Task: estimate the DFT-PBEsol result for neutral O in an interstitial position (O_i) in MAX-phase Ti2GaC (32-site supercell).
Answer: N(E) within ~0.4 eV of EF 0.374 states/eV per atom

Task: estimate the WC result for Mo substituting for Ti in TiSb2 (space group I4/mcm) (1 in 8).
Answer: N(E) within ~0.4 eV of EF 0.541 states/eV per atom

Task: estimate the PW91 result for a neutral Li vacancy (VLi) in Be2Li (space group Fd-3m) (48-site supercell).
Answer: N(E) within ~0.4 eV of EF 0.272 states/eV per atom

Q: What does DFT-PBE give for an Au dopant on a Ni site (AuNi) in L12 PdNi3 (16.7% Au doping)?
A: The N(E) within ~0.4 eV of EF is 1.492 states/eV per atom, the spin polarization ratio near the Fermi energy is -64.77 %, the total spin magnetic moment of the cell is 3.812 μB and the maximum local spin moment is 0.776 μB.

Q: What does BLYP give for a N dopant on an O site (NO) (6-fold site) in Sr2ZrRuO6 (space group I4/m) (16.7% N doping)?
A: The N(E) within ~0.4 eV of EF is 0.380 states/eV per atom, the spin polarization ratio near the Fermi energy is 18.80 %, the total spin magnetic moment of the cell is 1.898 μB and the maximum local spin moment is 1.019 μB.

Q: What does DFT-PBEsol give for a Mo dopant on a Cr site (MoCr) in CrCo2Al (space group Fm-3m) (1/8 substitution)?
A: The N(E) within ~0.4 eV of EF is 0.839 states/eV per atom, the spin polarization ratio near the Fermi energy is 81.94 %, the total spin magnetic moment of the cell is 24 μB and the maximum local spin moment is 1.741 μB.

Q: What does optB88-vdW give for SnCuO2 (space group P4mm) (remark: doubtful)?
A: The N(E) within ~0.4 eV of EF is 0.428 states/eV per atom.

Task: estimate the DFT-r2SCAN result for an Ag dopant on a Cu site (AgCu) in CoPtCu (space group P3m1) (25% Ag doping).
Answer: N(E) within ~0.4 eV of EF 0.715 states/eV per atom, spin polarization ratio near the Fermi energy -55.75 %, total spin magnetic moment of the cell 8.406 μB and maximum local spin moment 2.028 μB

Q: What does DFT-r2SCAN give for a Ta dopant on a Ti site (TaTi) in CrTiN2 (space group R-3m) (1/7 substitution)?
A: The N(E) within ~0.4 eV of EF is 0.279 states/eV per atom, the spin polarization ratio near the Fermi energy is -49.69 %, the total spin magnetic moment of the cell is 13.46 μB and the maximum local spin moment is 2.212 μB.

Q: What does DFT (LDA) give for a neutral Nb vacancy in C11b NbSi2 (space group I4/mmm) (27-atom cell)?
A: The N(E) within ~0.4 eV of EF is 0.446 states/eV per atom.

Task: estimate the DFT (LDA) result for MgAg3 (space group Cmmm).
Answer: N(E) within ~0.4 eV of EF 0.283 states/eV per atom

Task: estimate the AM05 result for neutral antisite Nb on the Al sublattice (NbAl) (site 1 of 6) in TiTa2NbAl12 (space group Pmmm) (32-site supercell) (remark: doubtful: the average over energy may be far from the value at the Fermi level itself, and can even change the other way).
Answer: N(E) within ~0.4 eV of EF 0.306 states/eV per atom

Task: estimate the DFT (LDA) result for an As dopant on a Si site (AsSi) in Co3NiSi8 (space group Pm-3m) (1/16 substitution).
Answer: N(E) within ~0.4 eV of EF 0.261 states/eV per atom

Q: What does vdW-DF-cx give for GeSSe (space group P-3m1)?
A: The N(E) within ~0.4 eV of EF is 0.176 states/eV per atom.

Task: estimate the DFT-PBE result for a neutral Nb vacancy (6-fold site) in TaNbCN (space group P3) (36-atom cell).
Answer: N(E) within ~0.4 eV of EF 0.405 states/eV per atom

Task: estimate the vdW-DF result for Sb substituting for Mo in MoVS4 (space group P-6m2) (1 in 4).
Answer: N(E) within ~0.4 eV of EF 0.421 states/eV per atom, spin polarization ratio near the Fermi energy -17.82 %, total spin magnetic moment of the cell 2.824 μB and maximum local spin moment 0.711 μB

Task: estimate the rSCAN result for Nb substituting for Ta in TaWS2Se2 (space group P3m1) (1 in 4).
Answer: N(E) within ~0.4 eV of EF 0.343 states/eV per atom

Q: What does DFT-PBE give for TaVZr2C2N2 (space group Pm)?
A: The N(E) within ~0.4 eV of EF is 0.622 states/eV per atom, the spin polarization ratio near the Fermi energy is 3.38 % and the maximum local spin moment is 0.354 μB.

Q: What does LDA (VWN) give for CsCl-type RuSi (space group Pm-3m)?
A: The N(E) within ~0.4 eV of EF is 0.159 states/eV per atom.

Task: estimate the rSCAN result for NbC (space group I4/mmm) ((001) biaxial strain, ε∥ = +1.6%).
Answer: N(E) within ~0.4 eV of EF 0.356 states/eV per atom

Task: estimate the vdW-DF-C09 result for TaS2 (space group R-3m).
Answer: N(E) within ~0.4 eV of EF 0.442 states/eV per atom

Task: estimate the DFT-PBEsol result for Hf3Nb5C5N3 (space group Amm2).
Answer: N(E) within ~0.4 eV of EF 0.310 states/eV per atom

Task: estimate the DFT-PBE result for HfTaNbN3 (space group Cm).
Answer: N(E) within ~0.4 eV of EF 0.321 states/eV per atom

Task: estimate the PBE+D3 result for GaAl5N3As3 (space group P3m1).
Answer: N(E) within ~0.4 eV of EF 0.081 states/eV per atom

Task: estimate the DFT-r2SCAN result for FeCoPdNi (space group Pmmm).
Answer: N(E) within ~0.4 eV of EF 0.538 states/eV per atom, spin polarization ratio near the Fermi energy -53.83 % and maximum local spin moment 3.295 μB

Q: What does RPBE give for NaCuZn2H6 (space group Fm-3m)?
A: The N(E) within ~0.4 eV of EF is 0.112 states/eV per atom, the G_Hill is 1.93 GPa and the VRH-averaged elastic modulus E is 5.71 GPa.

Q: What does DFT-r2SCAN give for Hg substituting for Al (site 1 of 4) in Al4HfZrC5 (space group Cm) (1 in 12)?
A: The N(E) within ~0.4 eV of EF is 0.189 states/eV per atom.

Task: estimate the DFT-PBE result for Ti2TaNi6Pt3 (space group Pmm2).
Answer: N(E) within ~0.4 eV of EF 0.568 states/eV per atom

Q: What does DFT-PBEsol give for a Hf dopant on a Ti site (HfTi) in TiNb2N3 (space group P2_1/m) (1/4 substitution)?
A: The N(E) within ~0.4 eV of EF is 0.364 states/eV per atom.

Q: What does DFT-PBEsol give for Mn substituting for Ti in TiAl3 (space group C2/m) (1 in 6)?
A: The N(E) within ~0.4 eV of EF is 0.611 states/eV per atom, the spin polarization ratio near the Fermi energy is -0.53 %, the total spin magnetic moment of the cell is 1.85 μB and the maximum local spin moment is 2.284 μB.

Task: estimate the optB88-vdW result for a (0 1 0)-oriented MnP-type PtGe surface (space group Pnma) (7.5-Å-thick slab).
Answer: N(E) within ~0.4 eV of EF 0.493 states/eV per atom

Task: estimate the DFT-PBEsol result for an As dopant on a Ge site (AsGe) (site 1 of 2) in Si2CGe (space group Cm) (25% As doping).
Answer: N(E) within ~0.4 eV of EF 0.151 states/eV per atom